We ran r²SCAN on IrZn₂Zr₃ in No. 164 and found that its 4d-projected electron count per Zr site in the occupied bands is 3.3, its zirconium 4d band centre (filled states only, Fermi level at zero) is -2.49 eV, its 5d-projected electron count per Ir site in the occupied bands is 7.9, its iridium 5d band centre (filled states only, Fermi level at zero) is -3.57 eV, its 3d-projected electron count per Zn site in the occupied bands is 9.9 and its zinc 3d band centre (filled states only, Fermi level at zero) is -7.77 eV.
When KFePO4 in P21/c is calculated with r²SCAN+U, the 3p-projected electron count per K site in the occupied bands is 6.0, the DOS-weighted average of E − E_VBM over occupied K 3p states is -12.77 eV, the 3d-projected electron count per Fe site in the occupied bands is 6.2, the DOS-weighted average of E − E_VBM over occupied Fe 3d states is -3.43 eV, the 3p-projected electron count per P site in the occupied bands is 1.1 and the DOS-weighted average of E − E_VBM over occupied P 3p states is -6.47 eV.
We ran r²SCAN on PSi₂Ti₆ in No. 189 and found that its 3d-projected electron count per Ti site in the occupied bands is 3.0, its titanium 3d band centre (filled states only, Fermi level at zero) is -1.65 eV, its 3p-projected electron count per Si site in the occupied bands is 3.2, its silicon 3p band centre (filled states only, Fermi level at zero) is -2.99 eV, its 3p-projected electron count per P site in the occupied bands is 3.8 and its phosphorus 3p band centre (filled states only, Fermi level at zero) is -4.55 eV.
We ran r²SCAN on La₂Ni₃Si₂ in No. 12 and found that its 5d-projected electron count per La site in the occupied bands is 2.4, its lanthanum 5d band centre (filled states only, Fermi level at zero) is -2.08 eV, its 4f-projected electron count per La site in the occupied bands is 0.2, its lanthanum 4f band centre (filled states only, Fermi level at zero) is -1.61 eV, its 3d-projected electron count per Ni site in the occupied bands is 8.9 and its nickel 3d band centre (filled states only, Fermi level at zero) is -1.99 eV.
When Au₄CsP₂Rb in No. 119 is calculated with r²SCAN+rVV10, the 3p-projected electron count per P site in the occupied bands is 4.2 and the DOS-weighted average of E − E_VBM over occupied P 3p states is -3.08 eV.
We ran r²SCAN on Ag₂F₈RhTl in No. 10 and found that its 6s-projected electron count per Tl site in the occupied bands is 0.8, its DOS-weighted average of E − E_VBM over occupied Tl 6s states is -6.63 eV, its 6p-projected electron count per Tl site in the occupied bands is 0.5, its DOS-weighted average of E − E_VBM over occupied Tl 6p states is -5.55 eV, its 4d-projected electron count per Ag site in the occupied bands is 9.9 and its DOS-weighted average of E − E_VBM over occupied Ag 4d states is -1.30 eV.
We ran r²SCAN+U on As₂CsO₈Pu in No. 147 and found that its 4s-projected electron count per As site in the occupied bands is 0.5, its DOS-weighted average of E − E_VBM over occupied As 4s states is -8.06 eV, its 4p-projected electron count per As site in the occupied bands is 1.2, its DOS-weighted average of E − E_VBM over occupied As 4p states is -4.38 eV, its 2p-projected electron count per O site in the occupied bands is 4.8 and its DOS-weighted average of E − E_VBM over occupied O 2p states is -2.18 eV.
We ran r²SCAN on CrPt₅Sb in No. 123 and found that its 3d-projected electron count per Cr site in the occupied bands is 4.8, its chromium 3d band centre (filled states only, Fermi level at zero) is -1.94 eV, its 5d-projected electron count per Pt site in the occupied bands is 9.0, its platinum 5d band centre (filled states only, Fermi level at zero) is -3.48 eV, its 5s-projected electron count per Sb site in the occupied bands is 1.6 and its antimony 5s band centre (filled states only, Fermi level at zero) is -10.61 eV.
When C₂Zr₃ in No. 70 is calculated with r²SCAN, the 4d-projected electron count per Zr site in the occupied bands is 2.8, the 2p-projected electron count per C site in the occupied bands is 3.3 and the carbon 2p band centre (filled states only, Fermi level at zero) is -2.97 eV.
We ran r²SCAN on PtZr₃ in No. 223 and found that its 4d-projected electron count per Zr site in the occupied bands is 3.1, its zirconium 4d band centre (filled states only, Fermi level at zero) is -1.51 eV, its 5d-projected electron count per Pt site in the occupied bands is 8.8 and its platinum 5d band centre (filled states only, Fermi level at zero) is -3.65 eV.
We ran r²SCAN+U+rVV10 on Cl₅CuK₂Mn in No. 36 and found that its 3p-projected electron count per K site in the occupied bands is 6.0, its DOS-weighted average of E − E_VBM over occupied K 3p states is -13.72 eV, its 3d-projected electron count per Cu site in the occupied bands is 9.8, its DOS-weighted average of E − E_VBM over occupied Cu 3d states is -0.85 eV, its 3d-projected electron count per Mn site in the occupied bands is 5.2 and its DOS-weighted average of E − E_VBM over occupied Mn 3d states is -4.76 eV.
We ran r²SCAN on Al₃Ge₄Nd₂ in No. 64 and found that its 5d-projected electron count per Nd site in the occupied bands is 2.3, its neodymium 5d band centre (filled states only, Fermi level at zero) is -3.21 eV, its 3p-projected electron count per Al site in the occupied bands is 1.9, its aluminum 3p band centre (filled states only, Fermi level at zero) is -5.03 eV, its 4s-projected electron count per Ge site in the occupied bands is 1.3 and its germanium 4s band centre (filled states only, Fermi level at zero) is -8.82 eV.
When AlHfRuSc in No. 99 is calculated with r²SCAN, the 3p-projected electron count per Al site in the occupied bands is 2.4 and the aluminum 3p band centre (filled states only, Fermi level at zero) is -3.05 eV.
We ran r²SCAN on In₃Mg₄Sn in No. 51 and found that its 5p-projected electron count per Sn site in the occupied bands is 3.3 and its tin 5p band centre (filled states only, Fermi level at zero) is -3.12 eV.
We ran r²SCAN on cubic perovskite GeO₃Pb and found that its 6s-projected electron count per Pb site in the occupied bands is 1.9, its DOS-weighted average of E − E_VBM over occupied Pb 6s states is -5.01 eV, its 6p-projected electron count per Pb site in the occupied bands is 0.8, its DOS-weighted average of E − E_VBM over occupied Pb 6p states is -3.47 eV, its 4s-projected electron count per Ge site in the occupied bands is 0.6 and its DOS-weighted average of E − E_VBM over occupied Ge 4s states is -8.61 eV.
When B₄CuLi₆O₁₀ in No. 1 is calculated with r²SCAN+U, the 3d-projected electron count per Cu site in the occupied bands is 9.2, the DOS-weighted average of E − E_VBM over occupied Cu 3d states is -3.20 eV, the 2p-projected electron count per B site in the occupied bands is 1.1, the DOS-weighted average of E − E_VBM over occupied B 2p states is -4.89 eV, the 2p-projected electron count per O site in the occupied bands is 5.1 and the DOS-weighted average of E − E_VBM over occupied O 2p states is -3.14 eV.
We ran r²SCAN on K₆Na₁₄Tl₁₈Zn in No. 200 and found that its 6p-projected electron count per Tl site in the occupied bands is 2.2 and its DOS-weighted average of E − E_VBM over occupied Tl 6p states is -1.72 eV.
We ran r²SCAN on MnPd₃Ti₄ in No. 123 and found that its 3d-projected electron count per Ti site in the occupied bands is 2.8, its titanium 3d band centre (filled states only, Fermi level at zero) is -2.02 eV, its 3d-projected electron count per Mn site in the occupied bands is 6.0, its manganese 3d band centre (filled states only, Fermi level at zero) is -1.75 eV, its 4d-projected electron count per Pd site in the occupied bands is 9.2 and its palladium 4d band centre (filled states only, Fermi level at zero) is -3.90 eV.
We ran r²SCAN on ScIrAl2 in Cmcm and found that its 3d-projected electron count per Sc site in the occupied bands is 1.7, its scandium 3d band centre (filled states only, Fermi level at zero) is -2.22 eV, its 5d-projected electron count per Ir site in the occupied bands is 8.2, its iridium 5d band centre (filled states only, Fermi level at zero) is -3.10 eV, its 3p-projected electron count per Al site in the occupied bands is 2.3 and its aluminum 3p band centre (filled states only, Fermi level at zero) is -3.31 eV.
We ran r²SCAN on La21Mn8Sn7C12 in Fm-3m and found that its 5d-projected electron count per La site in the occupied bands is 2.0, its lanthanum 5d band centre (filled states only, Fermi level at zero) is -1.96 eV, its 4f-projected electron count per La site in the occupied bands is 0.1, its lanthanum 4f band centre (filled states only, Fermi level at zero) is -1.64 eV, its 3d-projected electron count per Mn site in the occupied bands is 5.6 and its manganese 3d band centre (filled states only, Fermi level at zero) is -2.78 eV.
We ran r²SCAN on GaGd₂O₇Sb in No. 74 and found that its 4p-projected electron count per Ga site in the occupied bands is 0.7, its DOS-weighted average of E − E_VBM over occupied Ga 4p states is -3.44 eV, its 5s-projected electron count per Sb site in the occupied bands is 0.7, its DOS-weighted average of E − E_VBM over occupied Sb 5s states is -8.26 eV, its 5p-projected electron count per Sb site in the occupied bands is 1.1 and its DOS-weighted average of E − E_VBM over occupied Sb 5p states is -5.04 eV.
We ran r²SCAN on Cu₈GeMg₃ in No. 160 and found that its 3d-projected electron count per Cu site in the occupied bands is 9.8, its copper 3d band centre (filled states only, Fermi level at zero) is -3.11 eV, its 4s-projected electron count per Ge site in the occupied bands is 1.8, its germanium 4s band centre (filled states only, Fermi level at zero) is -8.19 eV, its 4p-projected electron count per Ge site in the occupied bands is 3.6 and its germanium 4p band centre (filled states only, Fermi level at zero) is -3.37 eV.
We ran r²SCAN+U on Cl₆KTl₂U in No. 12 and found that its 3p-projected electron count per K site in the occupied bands is 6.0, its DOS-weighted average of E − E_VBM over occupied K 3p states is -14.14 eV, its 6s-projected electron count per Tl site in the occupied bands is 2.0, its DOS-weighted average of E − E_VBM over occupied Tl 6s states is -5.63 eV, its 6p-projected electron count per Tl site in the occupied bands is 0.6 and its 6d-projected electron count per U site in the occupied bands is 1.6.
When Ac3AsS5Cl2 in Cc is calculated with r²SCAN+rVV10, the 6d-projected electron count per Ac site in the occupied bands is 1.7, the 5f-projected electron count per Ac site in the occupied bands is 0.5, the DOS-weighted average of E − E_VBM over occupied Ac 5f states is -2.24 eV, the 4s-projected electron count per As site in the occupied bands is 1.7, the DOS-weighted average of E − E_VBM over occupied As 4s states is -10.16 eV and the 4p-projected electron count per As site in the occupied bands is 2.7.